Simulation summary

We ran HSE06 on neutral interstitial Te (Te(i)) in rhombohedral ordered ZnSe0.6Te0.4 in No. 160 (periodic cell with 40 atoms) and found that its calculated widest band gap in the vicinity of the Fermi level is 1.645 eV and its calculated energy gap between occupied and unoccupied states is 1.645 eV.
When In substituting for Al in Ga2AlNP2 in I-4m2 (1 in 5) is calculated with HLE17, the calculated widest band gap in the vicinity of the Fermi level is 1.121 eV and the calculated energy gap between occupied and unoccupied states is 1.121 eV.